First-principles data

r²SCAN+rVV10 gives Te4TiZn2 (space group P3) (remark: the magnetic order is undecided) a net spin moment of 0.0 Bohr magnetons per atom.
r²SCAN gives B6IrMn22 (space group Fm-3m) a shear elastic modulus of 101 GPa and a Young's modulus of 239 GPa.
r²SCAN+U predicts that CuLa2O6Tc (space group P2_1/c) has a net spin moment of 0.2 Bohr magnetons per atom.
r²SCAN+U gives Li2Cr2B4O9(OH)3 (space group Pc) a shear elastic modulus of 99 GPa and a Young's modulus of 237 GPa.